[r²SCAN] PdSi (Pnma), free-standing 0.86 nm diameter [001] nanowire, 24 atoms per repeat, as Pd12Si12, 300 K, current along the wire, by projection on atomic spheres (remark: partly reconstructed from the ideal cut): ballistic conductance projected onto the under-coordinated atoms, normalised to the total = 85.0 %
[r²SCAN] MoSi2 (I4/mmm), free-standing 2.94 nm thick (110) film, 13 atomic layers, with 5.6 F atoms/nm² adsorbed in an ordered layer on the top face, 300 K, current along [1-1-1], by projection on atomic spheres: G_ads/G_total (ballistic, adsorbed F) = 1.0 %, layer-resolved ballistic conductance fraction (layer 1 from the top, mixed Mo–Si plane) = 22.6 %, layer-resolved ballistic conductance fraction (layer 2 from the top, mixed Mo–Si plane) = 5.6 %, layer-resolved ballistic conductance fraction (layer 3 from the top, mixed Mo–Si plane) = 4.5 %, layer-resolved ballistic conductance fraction (layer 4 from the top, mixed Mo–Si plane) = 4.2 %, layer-resolved ballistic conductance fraction (layer 5 from the top, mixed Mo–Si plane) = 3.7 %
[r²SCAN] Ni1 Si1 (Pnma, #62), suspended (010)-oriented film, 0.67 nm in thickness,, 4 atomic planes, ordered array of 3.5 Cl adatoms per nm² on the upper surface, at 300 K, current flow in the [100] direction, resolved by projecting onto atom-centered spheres: G_ads/G_total (ballistic, adsorbed Cl) = 1.0 %, layer-resolved ballistic conductance fraction (layer 1 from the top, mixed Ni–Si plane) = 23.9 %, layer-resolved ballistic conductance fraction (layer 2 from the top, mixed Ni–Si plane) = 22.2 %, layer-resolved ballistic conductance fraction (layer 3 from the top, mixed Ni–Si plane) = 23.1 %, layer-resolved ballistic conductance fraction (layer 4 from the top, mixed Ni–Si plane) = 29.7 %
[r²SCAN] Hf1 Si2 (Cmcm, #63), isolated [100] nanowire with a diameter of 0.82 nm, made, 12 atoms per unit cell, composition Hf4Si8, T = 300 K, transport along the wire axis, projected onto atomic spheres (remark: partly reconstructed from the ideal cut): ballistic conductance projected onto the under-coordinated atoms, normalised to the total = 96.0 %
[r²SCAN] Cu (Fm-3m, #225), suspended (110)-oriented film, 1.14 nm in thickness,, 9 atomic planes, ordered array of 5.5 O adatoms per nm² on the upper surface, at 300 K, current flow in the [1-10] direction, resolved by projecting onto atom-centered spheres: fraction of the ballistic conductance carried by layer 6 from the top = 11.5 %, fraction of the ballistic conductance carried by layer 7 from the top = 11.3 %, fraction of the ballistic conductance carried by layer 8 from the top = 11.5 %, fraction of the ballistic conductance carried by layer 9 from the top = 10.2 %
[r²SCAN] TaN (P-6m2), free-standing 2.94 nm thick (11-20) film, 20 atomic layers, 300 K, current along [0001], by projection on atomic spheres (remark: magnetic here, unlike the bulk, perhaps spuriously): layer-resolved ballistic conductance fraction (layer 7 from the top, mixed Ta–N plane) = 0.8 %, layer-resolved ballistic conductance fraction (layer 8 from the top, mixed Ta–N plane) = 0.8 %, layer-resolved ballistic conductance fraction (layer 9 from the top, mixed Ta–N plane) = 0.6 %, layer-resolved ballistic conductance fraction (layer 10 from the top, mixed Ta–N plane) = 0.6 %
[r²SCAN] Ta2N (P-3m1), free-standing 0.79 nm diameter [0001] nanowire, 18 atoms per repeat, as Ta12N6, 300 K, current along the wire, by projection on atomic spheres (remark: magnetic here, unlike the bulk, perhaps spuriously; very sensitive to the Fermi level): ballistic conductance projected onto the under-coordinated atoms, normalised to the total = 78.0 %